{"formula": "amorphous indium gallium zinc oxide with an atomic ratio of In:Ga:Zn = 1:3:6", "case": "O atom (bonded to 3 Zn at 1.86 to 1.89 Å), no defects, quench #7", "xc": "LAK on r²SCAN geometries", "remark": "such values missed their lab check; a learned potential made the glass", "¹⁷O quadrupole coupling constant (C_Q) [MHz]": 4.17}
{"formula": "a-InGaO (In:Ga = 2:1)", "case": "O atom (bonded to 3 In; 2.92 Å from the defect) at an O vacancy with one H 2.6 Å away (charge -1; as H on metal; the missing O was bonded to 2 In and 1 Ga; the metals nearest to the vacant site are In at 1.4 Å, In at 1.9 Å, Ga at 2.2 Å, In at 3.4 Å and In at 3.4 Å)", "xc": "LAK on r²SCAN geometries", "remark": "such values missed their lab check; a learned potential made the glass; metals trap two of the electrons, and in HSE06 such forms are almost never as stable as charge +1", "¹⁷O quadrupole coupling constant (C_Q) [MHz]": 2.73}
{"formula": "amorphous indium gallium zinc oxide with an atomic ratio of In:Ga:Zn = 1:4:1", "case": "O atom (bonded to 2 In and 1 Ga; 2.61 Å from the defect) at an O vacancy holding two H (charge +2; as one H on metal and a hydroxyl; the missing O was bonded to 3 Ga; nearest metals Ga at 1.5 Å, Zn at 2.9 Å, Ga at 3.0 Å, Ga at 3.0 Å and Ga at 3.0 Å)", "xc": "r2SCAN", "remark": "such values missed their lab check; a learned potential made the glass; includes a lasting rearrangement of the glass", "¹⁷O quadrupole coupling constant (C_Q) [MHz]": 5.50, "quadrupolar asymmetry parameter η_Q": 0.73}
{"formula": "amorphous indium gallium zinc oxide with an atomic ratio of In:Ga:Zn = 3:1:2", "case": "O atom (bonded to 2 In and 2 Zn; 2.91 Å from the defect) at an O vacancy with one H 4.4 Å away (charge -1; as H on metal; the missing O was bonded to 3 In; the metals nearest to the vacant site are In at 1.5 Å, In at 2.2 Å, Ga at 2.5 Å, In at 2.7 Å and In at 3.5 Å)", "xc": "LAK on r²SCAN geometries", "remark": "such values missed their lab check; a learned potential made the glass; it may ionize in a larger cell; metals trap two of the electrons, and in HSE06 such forms are almost never as stable as charge +1; includes a lasting rearrangement of the glass", "¹⁷O quadrupole coupling constant (C_Q) [MHz]": -1.98}
{"formula": "a-GaZnO (Ga:Zn = 5:1)", "case": "O atom (bonded to 2 Ga and 1 Zn; 3.39 Å from the defect) at an O vacancy holding one H (charge +1; as H on metal; the missing O was bonded to 3 Ga and 1 Zn; nearest metals Ga at 1.7 Å, Ga at 2.1 Å, Ga at 2.3 Å, Zn at 2.8 Å and Ga at 3.5 Å)", "xc": "HSE06 on r²SCAN geometries", "remark": "such values missed their lab check; a learned potential made the glass", "¹⁷O quadrupole coupling constant (C_Q) [MHz]": 5.84}
{"formula": "amorphous indium gallium zinc oxide with an atomic ratio of In:Ga:Zn = 10:1:1", "case": "O atom (bonded to 4 In; to 3 In without the defect; 3.57 Å from the defect) at an O vacancy holding one H (charge -1; as H on metal; the missing O was bonded to 2 In and 1 Ga; nearest metals In at 1.6 Å, In at 2.1 Å, Ga at 2.4 Å, Zn at 3.6 Å and In at 3.9 Å)", "xc": "LAK on r²SCAN geometries", "remark": "such values missed their lab check; a learned potential made the glass; it may ionize in a larger cell; metals trap two of the electrons, and in HSE06 such forms are almost never as stable as charge +1", "¹⁷O quadrupole coupling constant (C_Q) [MHz]": 2.21}
{"formula": "a-InZnO (In:Zn = 5:1)", "case": "O atom (neighbours In at 2.05 Å (which has 5 O), In at 2.16 Å (5 O), Zn at 2.16 Å (5 O), Zn at 2.30 Å (4 O); 2.85 Å from the defect) at an O vacancy holding one H (charge +1; as H on metal; the missing O was bonded to 2 In and 1 Zn; nearest metals Zn at 1.9 Å, In at 2.2 Å, In at 2.5 Å, Zn at 3.2 Å and In at 3.2 Å)", "xc": "LAK on r²SCAN geometries", "remark": "such values missed their lab check; a learned potential made the glass", "¹⁷O quadrupole coupling constant (C_Q) [MHz]": 3.03, "quadrupolar asymmetry parameter η_Q": 0.78}
{"formula": "amorphous In-Ga-Zn oxide (In:Ga:Zn = 4:1:1)", "case": "O atom (bonded to 2 In, 1 Ga and 1 Zn; 3.52 Å from the defect) at an O vacancy (charge 0; the missing O was bonded to 2 In, 1 Ga and 1 Zn; nearest metals Zn at 1.7 Å, Ga at 2.0 Å, In at 2.4 Å, In at 2.6 Å and Ga at 3.2 Å)", "xc": "LAK on r²SCAN geometries", "remark": "such values missed their lab check; a learned potential made the glass", "¹⁷O quadrupole coupling constant (C_Q) [MHz]": -2.47}
{"formula": "amorphous In-Ga oxide (In:Ga = 1:5)", "case": "O atom (bonded to 1 In and 2 Ga; 2.58 Å from the defect) at an O vacancy (charge 0; the missing O was bonded to 2 In and 2 Ga; nearest metals Ga at 1.0 Å, Ga at 2.2 Å, In at 2.2 Å, In at 2.8 Å and Ga at 3.2 Å)", "xc": "HSE06 on r²SCAN geometries", "remark": "such values missed their lab check; a learned potential made the glass", "¹⁷O quadrupole coupling constant (C_Q) [MHz]": 6.19}
{"formula": "a-GaZnO (Ga:Zn = 1:2)", "case": "O atom (bonded to 3 Ga; 2.88 Å from the defect) at an O vacancy (charge 0; the missing O was bonded to 1 Ga and 3 Zn; nearest metals Ga at 1.4 Å, Zn at 2.0 Å, Zn at 2.4 Å, Zn at 2.5 Å and Ga at 3.4 Å)", "xc": "HSE06 on r²SCAN geometries", "remark": "such values missed their lab check; a learned potential made the glass; includes a lasting rearrangement of the glass", "¹⁷O quadrupole coupling constant (C_Q) [MHz]": 5.69}
{"formula": "a-GaZnO (Ga:Zn = 1:1)", "case": "O atom (bonded to 1 Ga and 2 Zn; 3.39 Å from the defect) at interstitial H (charge -1; as a hydroxyl; nearest metals Zn at 2.5 Å, Ga at 2.6 Å, Ga at 2.6 Å, Zn at 2.7 Å and Zn at 2.9 Å)", "xc": "HSE06 on r²SCAN geometries", "remark": "such values missed their lab check; a learned potential made the glass; metals trap two of the electrons", "¹⁷O quadrupole coupling constant (C_Q) [MHz]": 3.82}
{"formula": "amorphous indium gallium zinc oxide with an atomic ratio of In:Ga:Zn = 1:1:4", "case": "O atom (bonded to 2 In, 1 Ga and 1 Zn; 2.85 Å from the defect) at an O vacancy holding two H (charge 0; as two H on metals; the missing O was bonded to 2 In and 2 Zn; nearest metals In at 2.0 Å, Zn at 2.1 Å, Zn at 2.2 Å, In at 2.9 Å and Ga at 3.1 Å)", "xc": "HSE06 on r²SCAN geometries", "remark": "such values missed their lab check; a learned potential made the glass", "¹⁷O quadrupole coupling constant (C_Q) [MHz]": -1.69}
{"formula": "a-InZnO (In:Zn = 1:2)", "case": "O atom (bonded to 2 In and 2 Zn; 3.25 Å from the defect) at interstitial H (charge +1; as a hydroxyl; nearest metals Zn at 2.3 Å, In at 2.5 Å, In at 2.6 Å, In at 2.8 Å and In at 2.9 Å)", "xc": "r2SCAN", "remark": "such values missed their lab check; a learned potential made the glass", "¹⁷O quadrupole coupling constant (C_Q) [MHz]": 0.89, "quadrupolar asymmetry parameter η_Q": 0.51}
{"formula": "amorphous indium gallium zinc oxide with an atomic ratio of In:Ga:Zn = 3:2:1", "case": "O atom (bonded to 2 In and 1 Ga; 2.74 Å from the defect) at an O vacancy holding one H (charge -1; as H on metal; the missing O was bonded to 2 In and 2 Ga; nearest metals Ga at 1.7 Å, Ga at 1.9 Å, In at 2.9 Å, In at 3.4 Å and In at 3.4 Å)", "xc": "LAK on r²SCAN geometries", "remark": "such values missed their lab check; a learned potential made the glass; it may ionize in a larger cell; metals trap two of the electrons, and in HSE06 such forms are almost never as stable as charge +1; includes a lasting rearrangement of the glass", "¹⁷O quadrupole coupling constant (C_Q) [MHz]": 5.30}
{"formula": "amorphous Ga-Zn oxide (Ga:Zn = 2:1)", "case": "O atom (bonded to 2 Ga and 1 Zn; 2.87 Å from the defect) at interstitial H (charge +1; as a hydroxyl; nearest metals Ga at 2.4 Å, Zn at 2.5 Å, Zn at 2.6 Å, Ga at 2.8 Å and Ga at 3.1 Å)", "xc": "LAK on r²SCAN geometries", "remark": "such values missed their lab check; a learned potential made the glass", "¹⁷O quadrupole coupling constant (C_Q) [MHz]": 4.86}
{"formula": "amorphous indium gallium zinc oxide with an atomic ratio of In:Ga:Zn = 2:1:3", "case": "O atom (bonded to 3 In and 1 Ga at 1.92 to 2.31 Å), no defects, quench #7", "xc": "r²SCAN with semicore states", "remark": "such values missed their lab check; a learned potential made the glass", "¹⁷O quadrupole coupling constant (C_Q) [MHz]": 2.38}
{"formula": "a-InZnO (In:Zn = 1:1)", "case": "O atom (bonded to 2 In and 2 Zn; 3.74 Å from the defect) at interstitial H (charge +1; as a hydroxyl; nearest metals Zn at 2.5 Å, Zn at 2.5 Å, Zn at 2.5 Å, In at 2.7 Å and In at 2.8 Å)", "xc": "HSE06 on r²SCAN geometries", "remark": "such values missed their lab check; a learned potential made the glass; includes a lasting rearrangement of the glass; the sign means little, as η is near 1", "¹⁷O quadrupole coupling constant (C_Q) [MHz]": 3.22}
{"formula": "amorphous indium gallium zinc oxide with an atomic ratio of In:Ga:Zn = 1:3:2", "case": "O atom (bonded to 1 In, 1 Ga and 1 Zn; 3.77 Å from the defect) at an O vacancy with one H 2.5 Å away (charge -1; as H on metal; the missing O was bonded to 2 In, 1 Ga and 1 Zn; the metals nearest to the vacant site are In at 1.8 Å, In at 1.9 Å, Ga at 2.3 Å, Zn at 2.5 Å and Zn at 3.7 Å)", "xc": "LAK on r²SCAN geometries", "remark": "such values missed their lab check; a learned potential made the glass; metals trap two of the electrons, and in HSE06 such forms are almost never as stable as charge +1", "¹⁷O quadrupole coupling constant (C_Q) [MHz]": 4.90}
{"formula": "amorphous indium gallium zinc oxide with an atomic ratio of In:Ga:Zn = 2:3:1", "case": "O atom (bonded to 2 In and 1 Ga; 3.92 Å from the defect) at interstitial H (charge -1; as H on metal; nearest metals In at 1.9 Å, In at 2.0 Å, Ga at 2.7 Å, In at 3.1 Å and Zn at 3.2 Å)", "xc": "LAK on r²SCAN geometries", "remark": "such values missed their lab check; a learned potential made the glass; usually not the lowest form at this charge; includes a lasting rearrangement of the glass", "¹⁷O quadrupole coupling constant (C_Q) [MHz]": 4.43}
{"formula": "a-InZnO (In:Zn = 1:3)", "case": "O atom (bonded to 4 Zn; 2.80 Å from the defect) at interstitial H (charge -1; as H on metal; nearest metals Zn at 1.7 Å, Zn at 1.8 Å, Zn at 2.4 Å, Zn at 3.0 Å and Zn at 3.3 Å)", "xc": "r2SCAN", "remark": "such values missed their lab check; a learned potential made the glass; it may ionize in a larger cell; usually not the lowest form at this charge", "¹⁷O quadrupole coupling constant (C_Q) [MHz]": -2.79, "quadrupolar asymmetry parameter η_Q": 0.87}
{"formula": "amorphous indium gallium zinc oxide with an atomic ratio of In:Ga:Zn = 3:1:1", "case": "O atom (bonded to 3 In; 3.83 Å from the defect) at an O vacancy holding one H (charge -1; as H on metal; the missing O was bonded to 2 In and 2 Zn; nearest metals Zn at 1.7 Å, In at 2.2 Å, Zn at 2.3 Å, In at 2.6 Å and Zn at 3.7 Å)", "xc": "HSE06 on r²SCAN geometries", "remark": "such values missed their lab check; a learned potential made the glass; it may ionize in a larger cell; metals trap two of the electrons, and in HSE06 such forms are almost never as stable as charge +1", "¹⁷O quadrupole coupling constant (C_Q) [MHz]": 5.73}
{"formula": "a-InGaO (In:Ga = 3:1)", "case": "O atom (of a hydroxyl; neighbours In at 2.16 Å (which has 6 O), In at 2.24 Å (4 O); H at 0.973 Å; 0.97 Å from the defect) at interstitial H (charge -1; as a hydroxyl; nearest metals In at 2.5 Å, Ga at 2.7 Å, In at 2.8 Å, In at 2.8 Å and In at 3.1 Å)", "xc": "r2SCAN", "remark": "such values missed their lab check; a learned potential made the glass; metals trap two of the electrons, and in HSE06 such forms are almost never as stable as charge +1", "¹⁷O quadrupole coupling constant (C_Q) [MHz]": -6.59, "quadrupolar asymmetry parameter η_Q": 0.43}
{"formula": "amorphous Ga2O3", "case": "O atom (bonded to 3 Ga; 2.68 Å from the defect) at interstitial H (charge -1; as H on metal; nearest metals Ga at 1.6 Å, Ga at 2.0 Å, Ga at 2.7 Å, Ga at 2.9 Å and Ga at 2.9 Å)", "xc": "LAK on r²SCAN geometries", "remark": "such values missed their lab check; a learned potential made the glass; usually not the lowest form at this charge", "¹⁷O quadrupole coupling constant (C_Q) [MHz]": 5.14}
{"formula": "amorphous In-Ga oxide (In:Ga = 1:2)", "case": "O atom (bonded to 2 In and 1 Ga; 3.97 Å from the defect) at an O vacancy (charge +2; the missing O was bonded to 1 In and 2 Ga; nearest metals Ga at 2.1 Å, In at 2.1 Å, Ga at 2.2 Å, Ga at 2.6 Å and Ga at 3.4 Å)", "xc": "LAK on r²SCAN geometries", "remark": "such values missed their lab check; a learned potential made the glass", "¹⁷O quadrupole coupling constant (C_Q) [MHz]": 4.94}
{"formula": "amorphous InGaZnO4 (cooled at 3 K/ps)", "case": "O atom (bonded to 1 In, 1 Ga and 2 Zn; 3.27 Å from the defect) at an O vacancy (charge +2; the missing O was bonded to 1 Ga and 2 Zn; nearest metals Zn at 2.1 Å, Ga at 2.1 Å, Zn at 2.9 Å, In at 2.9 Å and Ga at 3.1 Å)", "xc": "HSE06 on r²SCAN geometries", "remark": "such values missed their lab check; a learned potential made the glass; includes a lasting rearrangement of the glass", "¹⁷O quadrupole coupling constant (C_Q) [MHz]": 3.43}
{"formula": "amorphous In-Ga-Zn oxide (In:Ga:Zn = 1:2:1)", "case": "O atom (bonded to 1 In and 3 Ga; 3.21 Å from the defect) at interstitial H (charge -1; as a hydroxyl; nearest metals Ga at 2.5 Å, Ga at 2.5 Å, Ga at 2.8 Å, In at 2.8 Å and In at 3.0 Å)", "xc": "HSE06 on r²SCAN geometries", "remark": "such values missed their lab check; a learned potential made the glass; it may ionize in a larger cell; metals trap two of the electrons, and in HSE06 such forms are almost never as stable as charge +1; includes a lasting rearrangement of the glass", "¹⁷O quadrupole coupling constant (C_Q) [MHz]": 3.15}
{"formula": "amorphous indium gallium zinc oxide with an atomic ratio of In:Ga:Zn = 1:1:2", "case": "O atom (bonded to 2 In, 1 Ga and 1 Zn; 2.99 Å from the defect) at an O vacancy holding one H (charge -1; as H on metal; the missing O was bonded to 1 In, 1 Ga and 2 Zn; nearest metals In at 2.0 Å, Zn at 2.0 Å, Zn at 2.1 Å, Ga at 2.2 Å and Zn at 3.4 Å)", "xc": "r2SCAN", "remark": "such values missed their lab check; a learned potential made the glass; metals trap two of the electrons, and in HSE06 such forms are almost never as stable as charge +1", "¹⁷O quadrupole coupling constant (C_Q) [MHz]": -1.90, "quadrupolar asymmetry parameter η_Q": 0.29}
{"formula": "a-GaZnO (Ga:Zn = 1:5)", "case": "O atom (bonded to 1 Ga and 2 Zn; 3.50 Å from the defect) at an O vacancy holding one H (charge +1; as H on metal; the missing O was bonded to 1 Ga and 3 Zn; nearest metals Ga at 1.8 Å, Zn at 2.0 Å, Zn at 2.5 Å, Zn at 2.7 Å and Ga at 3.2 Å)", "xc": "HSE06 on r²SCAN geometries", "remark": "such values missed their lab check; a learned potential made the glass", "¹⁷O quadrupole coupling constant (C_Q) [MHz]": 4.04}
{"formula": "amorphous indium gallium zinc oxide with an atomic ratio of In:Ga:Zn = 5:1:6", "case": "O atom (bonded to 2 In and 1 Ga; 3.31 Å from the defect) at interstitial H (charge +1; as a hydroxyl; nearest metals In at 2.4 Å, Zn at 2.5 Å, In at 2.6 Å, In at 2.7 Å and In at 3.0 Å)", "xc": "HSE06 on r²SCAN geometries", "remark": "such values missed their lab check; a learned potential made the glass; the sign means little, as η is near 1", "¹⁷O quadrupole coupling constant (C_Q) [MHz]": 5.56}
{"formula": "a-InGaO (In:Ga = 1:1)", "case": "O atom (bonded to 3 In and 1 Ga; 3.21 Å from the defect) at an O vacancy (charge +2; the missing O was bonded to 1 In and 2 Ga; nearest metals Ga at 1.8 Å, Ga at 2.3 Å, In at 2.5 Å, In at 3.1 Å and In at 3.4 Å)", "xc": "r2SCAN", "remark": "such values missed their lab check; a learned potential made the glass; the sign means little, as η is near 1", "¹⁷O quadrupole coupling constant (C_Q) [MHz]": -2.71, "quadrupolar asymmetry parameter η_Q": 0.94}
{"formula": "a-InZnO (In:Zn = 2:1)", "case": "O atom (bonded to 3 In; 2.56 Å from the defect) at an O vacancy holding one H (charge +1; as H on metal; the missing O was bonded to 4 In and 1 Zn; nearest metals Zn at 2.1 Å, In at 2.3 Å, In at 2.3 Å, In at 2.5 Å and In at 2.7 Å)", "xc": "r2SCAN", "remark": "such values missed their lab check; a learned potential made the glass", "¹⁷O quadrupole coupling constant (C_Q) [MHz]": 5.39, "quadrupolar asymmetry parameter η_Q": 0.25}